Task: estimate the r2SCAN+rVV10//rev-vdW-DF2 result for atomic aluminum adsorbed as a layer on Ru(0001) (slab cell with a surface area of 1.02 nm²) (remark: not checked against measurements; lies above a mixture of thinner and denser layers in rev-vdW-DF2).
Answer: integral formation energy per adsorbate at 3.9 nm⁻², Al(s) reference -0.96 eV, integral formation energy per adsorbate at 5.9 nm⁻², Al(s) reference -1.14 eV and integral formation energy per adsorbate at 7.9 nm⁻², Al(s) reference -1.11 eV

Q: What does harmonic transition-state theory on optB88-vdW//rev-vdW-DF2 give for the reaction AlH(N(CH3)3)* → Al(N(CH3)3)* + H* on Al/Ir-terminated IrAl(110) (remark: the same calculation in rev-vdW-DF2 missed its lab check on barriers)?
A: The log10 of the reverse rate constant in s⁻¹ at 300 °C, per site at unit coverages is 9.4.

Task: estimate the ωB97X-D3(BJ) result for gaseous Mo(SiH3)F5⁺ (doublet, rearranged, cation of: pentafluoro(silyl)molybdenum).
Answer: r(Mo-Si) 3.677 Å and minimum internuclear distance r_min(Mo–F) 1.772 Å

Q: What does HSE06 + Boltzmann transport with a constant mean free path give for TiAl3-type Ga3Nb (r2SCAN-relaxed structure) (remark: the same calculation in r2SCAN missed its lab check)?
A: The initial slope dρ_H/dB of the ordinary Hall resistivity for B ∥ a at 295 K (negative if electron-like) is -18.7 ×10⁻¹⁰ m³/C, the ordinary Hall coefficient R0 in the low-field limit (T = 295 K, H ∥ c, negative for electrons) is 51.8 ×10⁻¹⁰ m³/C and the 295 K ordinary Hall coeff. (low field, avg. over directions, − for electrons, + for holes) is 4.83 ×10⁻¹⁰ m³/C.

Q: What does ωB97M-V without VV10//ωB97X-D3(BJ) give for gaseous Co(O2CH) (name: (formato)cobalt) (remark: not checked against measurements)?
A: The mean static electronic polarizability ⟨α⟩ is 6.95 Å^3.

Task: estimate the LC-ωPBE-D3(BJ)/SMD//B3LYP-D4 result for the aqueous cleavage of the Si-O bond of Si(OCH3)2(CH2CH2CH3)-OCH3 by acid hydrolysis with H3O⁺ (3 further explicit waters, etchant at 1 mol/L, associative path) (remark: this method missed its lab check; the change with temperature is unreliable; probably too high, as the hydronium must stay beside the bond).
Answer: log10 of the Eyring rate constant per bond (s⁻¹) at 80 °C and 1 M etchant -1.9 and log10 of the Eyring rate constant per bond (s⁻¹) at 160 °C and 1 M etchant -0.9

Q: What does rev-vdW-DF2//r2SCAN+rVV10 give for the etch step (*Ge)GeI3 → *GeI + GeI2(g) (GeI2 leaving) on H-terminated Ge(111) (one H per surface Ge atom) (A_cell = 1.25 nm²) (remark: r2SCAN+rVV10 missed its lab check on desorption)?
A: The reaction energy to separated products is 0.80 eV and the energy required to desorb the volatile reaction product is 0.64 eV.

Q: What does scalar-relativistic Hartree-Fock give for a single gas-phase pair of neutral Li and Hg atoms (lowest state identified, atoms colliding head-on, vs. initial relative kinetic energy) (remark: not checked against measurements)?
A: The internuclear separation at closest approach for E = 1000 eV is 0.3617 Å and the internuclear separation at closest approach for E = 3000 eV is 0.2254 Å.